amorphous oxide with a metal composition of In:Ga:Zn = 3:2:1, O atom (neighbours Ga at 1.84 Å (which has 5 O), Ga at 1.87 Å (5 O), Zn at 1.94 Å (5 O); 2.4 Å from the defect) at interstitial H (charge -1; as H on metal; nearest metals In at 1.8 Å, Ga at 2.5 Å, Zn at 2.7 Å, In at 3.0 Å and Ga at 3.1 Å) / DFT-r2SCAN (remark: not checked against measurements; a learned potential made the glass; usually not the lowest form at this charge; without the cell's charged background, about 0.2 eV higher per unit of positive charge; with the core hole its sign may differ) / initial-state O 1s core-level binding energy shift relative to the O average in the defect-free film -0.67 eV / initial-state O 1s core-level binding energy shift relative to the same atom in the defect-free structure -0.84 eV
amorphous In-Ga oxide (In:Ga = 3:1), O atom (neighbours Ga at 1.81 Å (which has 4 O), In at 2.09 Å (5 O), In at 2.13 Å (6 O)), defect-free, quenched sample 5, 1 eV broadening, energy scale calibrated to ZnO's measured peak / r2SCAN with a full core hole (remark: such values missed their lab check; a learned potential made the glass) / O K-edge absorption onset at a cross section of 0.25 Mb 532.22 eV / centroid energy of the O K-edge absorption spectrum between 528 and 548 eV 538.38 eV / photon energy of the 1st of 3 absorption maxima at the oxygen K edge 533.7 eV / energy of the 2nd of 3 peaks in the O K-edge XANES 537.8 eV / energy of the 3rd of 3 peaks in the O K-edge XAS spectrum 540.6 eV
fluorinated (1̄11) face of monoclinic-phase HfO₂ carrying 18.3 fluorine atoms per square nanometer, surface F atom (bonded to 3 Hf; 3.6 Å below the adsorbate-free surface's top heavy atom; one of 2 alike) beside intact adsorbed NMe3, adsorption density 0.76 nm⁻² / PBEsol ΔSCF on r2SCAN+rVV10 geometries (remark: its lab check passed, but had no case like this; the surface is metastable, as it has a lower form; a bond of the surface opens) / F 1s BE (vs. E_vac of the adsorbate-free surface, one-point calibration to experiment) 692.63 eV
a-InGaZnO₄ obtained at a quenching rate of 3 K ps⁻¹, O atom (bonded to 2 In and 2 Ga; to 2 In and 1 Ga without the defect; 3.20 Å from the defect) at an O vacancy (charge 0; the missing O was bonded to 2 In and 2 Zn; nearest metals In at 1.9 Å, In at 1.9 Å, Zn at 2.2 Å, Zn at 2.3 Å and Ga at 3.4 Å) / DFT-r2SCAN (remark: such values missed their lab check; a learned potential made the glass; the sign means little, as η is near 1) / ¹⁷O quadrupole coupling constant (C_Q) -3.00 MHz / quadrupole asymmetry parameter η 0.94
single He atom inserted into amorphous TiN, in one cell, at the most stable site, with nearby atoms Ti 2.08, N 2.34, N 2.36, Ti 2.40, Ti 2.53 Å away, without zero-point energy / PBEsol on rescaled r2SCAN geometries (remark: not checked against measurements; a learned potential made the glass) / ΔE_sol,min per atom (He gas reference) 1.12 eV
Ge diffusion along the coincidence interface of Ir(111) with O-terminated α-quartz SiO2(0001), matched at 13:4 surface cells, rotated by 13.9°, SiO2 strained by -0.4% and -0.4% / RPBE (remark: the same calculation in r2SCAN missed its lab check; an idealized interface; metastable, as the host can rebuild around the defect) / ΔE for moving the solute from its most stable bulk Ir site to the segregation site (negative = downhill) -1.70 eV
silicon–fluorine bond scission in Si(OH)₃-F on reaction with OH⁻ under aqueous conditions, 1 additional explicit water molecule(s), etchant 1 mol/L, associative pathway / ωB97M-V/SMD//B3LYP-D4 (remark: this method missed its lab check; with so few waters the separated reactants lie too high, so the etchant seems too reactive) / relative Gibbs energy of the pre-reactive complex (25 °C, separated reactants as zero) -39.9 kJ mol⁻¹ / relative Gibbs energy of TS1 (Si-O bond forming and H transfer, 25 °C, separated reactants taken as zero) 5.7 kJ mol⁻¹ / relative Gibbs energy of the intermediate adduct (25 °C, separated reactants taken as zero) -49.8 kJ mol⁻¹ / G_rel(TS2) at 25 °C (Si–F bond rupture, isolated reactants = 0) -38.4 kJ mol⁻¹ / Gibbs free energy of the product complex relative to the separated reactants at 25 °C -52.9 kJ mol⁻¹
bare Ti(0001), C atom (in C3H7O; bonded to H, O and 2 C) of reacted iPrOH (split into C3H7O (on Ti) and H (on Ti)), coverage 0.84 per nm² / r2SCAN ΔSCF on r2SCAN+rVV10 geometries (remark: its lab check passed, but had no case like this; other products may be lower) / EB(C 1s) (EF = 0, calibrated to one experimental line) 286.78 eV